Mo(CO)6 adsorbed on amorphous HfO2 with 6.7 F per nm² (1.19 nm² cell) was studied in ωB97M-V//r2SCAN+rVV10 (remark: not checked against measurements; includes a rearrangement of the surface; one patch of a glass that a learned potential made; the slab has a lower form), where its molecular adsorption energy (negative if bound) equals -0.95 eV. WOCl4 adsorbed on a full inhibitor layer of aniline (bound by aniline → C6H6N* + ½ H2; 2.7 per nm²) on clean (110) facet of W (1.48 nm² supercell) was studied in rev-vdW-DF2//r2SCAN+rVV10 (remark: not checked against measurements; the adsorbed precursor is ionized, so this holds only at about one per cell), where its molecular adsorption energy (negative if bound) equals -1.64 eV. Tricarbonyl(trimethylenemethane)ruthenium adsorbed on a full inhibitor layer of 1,2-ethanedithiol (bound by ethanedithiol → C2H5S2* + ½ H2; 3.4 per nm²), less one molecule per cell, on clean (100)-oriented TiN surface (1.78 nm² supercell) was studied in optB88-vdW//r2SCAN+rVV10 (remark: not checked against measurements; the reference layer relaxed to a lower form), where its molecular adsorption energy (negative if bound) equals -1.00 eV. Within r2SCAN+rVV10, HfCl4 adsorbed on hydroxylated rutile SnO$_2$(110), with 4.7 terminal OH and 4.7 bridging OH per nm² (1.29 nm² supercell) (remark: not checked against measurements; sensitive to the slab's thickness) is found to have a molecular adsorption energy (negative if bound) of -1.91 eV. Triisobutylaluminium adsorbed on a full inhibitor layer of (dimethylamino)trimethylsilane (bound by SiMe3(NMe2) + H* → SiC3H9* + C2H7N; 2.8 per nm²), less one molecule per cell, on amorphous SiO2 with 4.1 OH per nm² (1.45 nm² cell) was studied in optB88-vdW//r2SCAN+rVV10 (remark: not checked against measurements; one patch of a glass that a learned potential made; the slab has a lower form), where its molecular adsorption energy (negative if bound) equals -1.35 eV. Tetrakis(dimethylamido)hafnium adsorbed on a full inhibitor layer of 1,2-ethanedithiol (bound by ethanedithiol + NH2* → C2H5S2* + NH3; 3.4 per nm²), less one molecule per cell, on a-Si$_3$N$_4$ with an areal density of 4.3 per nm² for NH$_2$ and 4.3 per nm² for NH (1.16 nm² supercell) was studied in optB88-vdW//r2SCAN+rVV10 (remark: not checked against measurements; one patch of a glass that a learned potential made; the reference layer relaxed to a lower form; the slab has a lower form), where its molecular adsorption energy (negative if bound) equals -1.17 eV. Within optB88-vdW//r2SCAN+rVV10, RuO4 adsorbed on clean (110) facet of Cu (1.08 nm² supercell) (remark: not checked against measurements) is found to have a molecular adsorption energy (negative if bound) of -3.51 eV. MoCl5 adsorbed on a full inhibitor layer of butanethiol (bound by BuSH → C4H9S* + ½ H2; 5.4 per nm²), less one molecule per cell, on clean (111) facet of Pt (1.67 nm² supercell) was studied in r2SCAN+rVV10 (remark: not checked against measurements; the inhibitors move aside, over an unknown barrier), where its molecular adsorption energy (negative if bound) equals -1.73 eV. Within rev-vdW-DF2//r2SCAN+rVV10, bis(ethylcyclopentadienyl)ruthenium adsorbed on a full inhibitor layer of (dimethylamino)trimethylsilane (bound by SiMe3(NMe2) + H* → SiC3H9* + C2H7N; 2.8 per nm²), less one molecule per cell, on OH-terminated wurtzite ZnO(0001) with a bridging hydroxyl density of 5.6 nm⁻² (1.44 nm² supercell) (remark: not checked against measurements; the polar slab has an unscreened field) is found to have a molecular adsorption energy (negative if bound) of -0.84 eV. Tetrakis(dimethylamido)hafnium adsorbed on a full inhibitor layer of aniline (bound by aniline → C6H6N* + ½ H2; 4.0 per nm²), less one molecule per cell, on Ru(0001), with a quarter layer of O in hcp hollows (2×2) (1.76 nm² cell) was studied in optB88-vdW//r2SCAN+rVV10 (remark: not checked against measurements), where its molecular adsorption energy (negative if bound) equals -1.33 eV. Tetraisopropoxohafnium adsorbed on bare Co(0001) (1.47 nm² cell) was studied in rev-vdW-DF2//r2SCAN+rVV10 (remark: this method missed its lab check on desorption), where its molecular adsorption energy (negative if bound) equals -1.96 eV. Within optB88-vdW//r2SCAN+rVV10, TiCl4 adsorbed on a full inhibitor layer of (dimethylamino)trimethylsilane (bound by SiMe3(NMe2) + H* → SiC3H9* + C2H7N; 3.4 per nm²), less one molecule per cell, on amorphous TiO$_2$ with 4.1 OH per 100 Å² of surface (1.46 nm² supercell) (remark: not checked against measurements; includes a rearrangement of the surface; it binds more strongly between the inhibitors; one patch of a glass that a learned potential made) is found to have a molecular adsorption energy (negative if bound) of -0.93 eV. MoCl5 adsorbed on (110) face of silicon in which every outermost atom carries one hydrogen atom (1.25 nm² supercell) was studied in rev-vdW-DF2//r2SCAN+rVV10 (remark: not checked against measurements), where its molecular adsorption energy (negative if bound) equals -0.48 eV. MoO2Cl2 adsorbed on a full inhibitor layer of aniline (bound by aniline → aniline*; 1.3 per nm²), less one molecule per cell, on clean (111) facet of Ir (1.59 nm² supercell) was studied in rev-vdW-DF2//r2SCAN+rVV10 (remark: not checked against measurements; a better pose may have been missed), where its molecular adsorption energy (negative if bound) equals -2.09 eV. Within r2SCAN+rVV10, H2 adsorbed on wurtzite CoO(0001) with 5.7 bridging OH per nm² (a model of cobalt's native oxide), carrying the product of MoO2Cl2 → MoO2Cl* + Cl* (1.40 nm² supercell) (remark: not checked against measurements) is found to have a molecular adsorption energy (negative if bound) of -0.14 eV. Tricarbonyl(trimethylenemethane)ruthenium adsorbed on H-capped germanium (100)-(2×1) surface, one H on each atom of the dimers (1.28 nm² supercell) was studied in optB88-vdW//r2SCAN+rVV10 (remark: not checked against measurements), where its molecular adsorption energy (negative if bound) equals -0.52 eV. MoF6 adsorbed on a full inhibitor layer of butanal (bound by butanal → C4H7O* + ½ H2; 5.9 per nm²), less one molecule per cell, on clean (110) facet of Mo (1.54 nm² supercell) was studied in optB88-vdW//r2SCAN+rVV10 (remark: not checked against measurements; it binds more strongly between the inhibitors; the adsorbed precursor is ionized, so this holds only at about one per cell), where its molecular adsorption energy (negative if bound) equals -1.63 eV. Tricarbonyl(trimethylenemethane)ruthenium adsorbed on a full inhibitor layer of aniline (bound by aniline → C6H6N* + H*; 2.7 per nm²) on bare a-Al$_2$O$_3$ (1.11 nm² supercell) was studied in optB88-vdW//r2SCAN+rVV10 (remark: not checked against measurements; one patch of a glass that a learned potential made), where its molecular adsorption energy (negative if bound) equals -1.23 eV. (dimethylamino)trimethylsilane adsorbed on clean (111) facet of Rh (0.99 nm² supercell) was studied in rev-vdW-DF2//r2SCAN+rVV10 (remark: this method missed its lab check on desorption; its electronic state is in doubt; r2SCAN+rVV10's magnetism here may be an artefact), where its molecular adsorption energy (negative if bound) equals -1.17 eV. H2 adsorbed on AlN(0001), with NH2 on three in four of the top Al atoms and NH3 on the rest, carrying the product of Mo(cht)(CO)3 → Mo(cht)(CO)2* + CO (1.00 nm² supercell) was studied in r2SCAN+rVV10 (remark: not checked against measurements; the polar slab has an unscreened field), where its molecular adsorption energy (negative if bound) equals -0.08 eV. Within HSE06-D3(BJ)//r2SCAN+rVV10, dicarbonyl(methylcyclopentadienyl)(nitrosyl)molybdenum adsorbed on model native oxide of W: a-WO$_3$, 4.1 OH nm⁻² (1.46 nm² supercell) (remark: not checked against measurements; one patch of a glass that a learned potential made) is found to have a molecular adsorption energy (negative if bound) of -0.75 eV.